DFT results

Formula  Space group  Case  experiment  Method  Result
full-Heusler Ru2HfSn  -  -  -  r²SCAN+rVV10  crystal density 12.75 g cm⁻³; energy relative to competing phases -163 meV atom⁻¹; cohesive energy 6.60 eV atom⁻¹
TmTc2  P63/mmc  -  -  r²SCAN  crystal density 11.32 g cm⁻³; density of states at the Fermi energy 1.11 per eV per atom
NF3·HF  Cm  without spin polarization  -  r²SCAN+rVV10  crystal density 2.11 g cm⁻³; cohesive energy 2.67 eV atom⁻¹
Cs1 La1 O4 Si1  P2_12_12_1  -  -  r²SCAN  crystal density 5.34 g cm⁻³; energy relative to competing phases 61 meV atom⁻¹; cohesive energy 6.03 eV atom⁻¹
AlSnNbO6  P42nm  -  -  SCAN  crystal density 5.71 g cm⁻³
Hf1 N2 Ti1  P6_3/mmc  -  -  r²SCAN  crystal density 10.03 g cm⁻³; energy relative to competing phases 54 meV atom⁻¹; cohesive energy 7.03 eV atom⁻¹; density of states at the Fermi energy 0.26 per eV per atom
Fe1 Hg3 S4  Pmm2  -  -  r²SCAN  crystal density 6.77 g cm⁻³; energy relative to competing phases 56 meV atom⁻¹; cohesive energy 2.49 eV atom⁻¹
B1 Ca1 N1 Ni1  P4/nmm  -  density = 4.309 g/cm³ (tetragonal, from X-ray cell)  r²SCAN  crystal density 4.40 g cm⁻³; cohesive energy 5.41 eV atom⁻¹; density of states at the Fermi energy 0.117 per eV per atom
CsGaSi7Te12  P1  -  -  PBEsol  crystal density 3.47 g cm⁻³; energy relative to competing phases 33 meV atom⁻¹
Be1 Cd3 Se4  P-43m  -  -  r²SCAN+rVV10  crystal density 5.47 g cm⁻³; energy relative to competing phases 37 meV atom⁻¹; cohesive energy 3.07 eV atom⁻¹
N2 Y3  R-3m  -  -  r²SCAN+D4  crystal density 5.33 g cm⁻³; energy relative to competing phases 37 meV atom⁻¹; density of states at the Fermi energy 0.39 per eV per atom
Au6 Mg1 Y2  I4/mmm  -  -  r²SCAN  crystal density 12.82 g cm⁻³; energy relative to competing phases 35 meV atom⁻¹; cohesive energy 4.12 eV atom⁻¹; density of states at the Fermi energy 0.32 per eV per atom
Zn3 Zr1  P6_3/mmc  -  -  PBEsol  crystal density 7.61 g cm⁻³; energy relative to competing phases -18 meV atom⁻¹; density of states at the Fermi energy 0.44 per eV per atom
Mg1 Te1  P6_3/mmc  -  Mg1 Te1 (phase not stated): cohesive energy = 2.86 eV per atom (heats of formation); Mg1 Te1 (wurtzite, P63mc): density = 3.85 g/cm³  r²SCAN+rVV10  crystal density 4.85 g cm⁻³; energy relative to competing phases 27 meV atom⁻¹; cohesive energy 3.16 eV atom⁻¹
Sr3TeO6  P21/c  -  -  r²SCAN  crystal density 5.42 g cm⁻³; cohesive energy 5.02 eV atom⁻¹
Mg4 S1 Te3  Pmm2  -  -  r²SCAN+rVV10  crystal density 3.51 g cm⁻³; energy relative to competing phases 44 meV atom⁻¹; cohesive energy 3.38 eV atom⁻¹
Al2 As4 Mg1 Sn1  I-4  -  -  r²SCAN+rVV10  crystal density 4.15 g cm⁻³; energy relative to competing phases 11 meV atom⁻¹; cohesive energy 3.62 eV atom⁻¹
As8 Hg1 Mg1  C222_1  -  -  r²SCAN  crystal density 5.64 g cm⁻³; energy relative to competing phases 38 meV atom⁻¹; cohesive energy 2.63 eV atom⁻¹
N3 Sc1 Y2  P-3m1  -  -  r²SCAN  crystal density 5.40 g cm⁻³; energy relative to competing phases 52 meV atom⁻¹; cohesive energy 6.42 eV atom⁻¹
YNi2CuBe2  Cmmm  -  -  PBEsol  crystal density 6.47 g cm⁻³; energy relative to competing phases 24 meV atom⁻¹; density of states at the Fermi energy 0.47 per eV per atom
Al6 Ga1 Sb7  P6_3  -  -  r²SCAN  crystal density 4.38 g cm⁻³; energy relative to competing phases 10 meV atom⁻¹; cohesive energy 3.27 eV atom⁻¹
NaGe2Br5  C2  -  -  r²SCAN+rVV10  crystal density 3.94 g cm⁻³; energy relative to competing phases 35 meV atom⁻¹; cohesive energy 2.91 eV atom⁻¹
ScMg3Pt4  Pmma  -  -  r²SCAN  crystal density 11.60 g cm⁻³; energy relative to competing phases 7 meV atom⁻¹; cohesive energy 5.00 eV atom⁻¹; density of states at the Fermi energy 0.31 per eV per atom
Fe3 Ni1 P10 S2  P-1  -  -  PBEsol  crystal density 4.42 g cm⁻³; energy relative to competing phases 14 meV atom⁻¹; density of states at the Fermi energy 0.02 per eV per atom